DFT results

GGA-PBEsol run on Li3SbTe3S (#160) finished: D_calc = 3.502 g/cm³, ⟨dNN⟩ = 2.514 Å, unit cell dimension a = 8.608 Å, lattice constant c = 12.36 Å, average distance from the Sb site to its first coordination shell = 2.376 Å
LDA run on indium gallium aluminum oxide (InGaAl2O6) (#8) finished: average volume per atom = 10.5 Å^3/atom
GGA-PBE run on tantalum vanadium phosphide (Ta3V7P6) (#189) finished: average volume per atom = 13.4 Å^3/atom
GGA-PBE run on chromium(III) vanadate (#65), -3% strain along the [001] axis, no transverse cell relaxation finished: total magnetic moment per atom = 0.50 μB per atom
AM05 run on tetragonal lead(II) titanate (#99) (remark: doubtful: it relaxed to a cell whose proportions differ from the given one's by over 8%) finished: calculated direct band gap = 2.919 eV
PW91 run on calcium manganese oxide (#221) (remark: not the ground state) finished: near-Fermi-level density of states (DOS, window half-width ≈ 0.2 eV) = 0.176 states/eV per atom, degree of spin polarisation around EF = 96.71 %, maximum spin magnetic moment on a single atom = 2.560 μB; vs observed: CaMnO3 (perovskite, Pnma): ordered moment 2.7 μB (for Mn, 97% of Mn as Mn4+)
SevenNet-l3i5 (machine-learned potential) run on calcium ruthenium trioxide (#140) finished: formation energy from the elements = -1.76 eV per atom
GFN1-xTB (tight binding) run on ordered Ga0.5Al0.5P (#160), under biaxial strain of +2.4% in the (0001) plane finished: average volume per atom = 22.7 Å^3/atom
SevenNet-l3i5 (machine-learned potential) run on yttrium silver copper chloride (Y2AgCuCl8) (#81) finished: bulk modulus K = 9 GPa
r²SCAN run on niobium disilicide (#180), lattice parameters set to MoSi2 values finished: near-Fermi-level density of states (DOS, window half-width ≈ 0.2 eV) = 0.380 states/eV per atom
MS2 run on Sc2GaAlO6 (R3), -3% biaxial strain in the (0001) plane finished: electron band mass = 2.12 m_0
rigid-ion Morse (force field) run on barium zirconium titanium oxide (Ba2ZrTiO6) (#123), +4.5% strain along the [001] axis, no transverse cell relaxation (remark: doubtful) finished: strain energy = 22.71 meV per atom, uniaxial stress (tension positive) = 10.72 GPa